At the RPBE level, diffusion of the pair of substitutional Ti and a vacancy on Ni sites along the (110) twin boundary in MnP-type NiSi (remark: not checked against measurements) shows a segregation energy from the same defect in bulk NiSi (negative if bound) of -1.20 eV.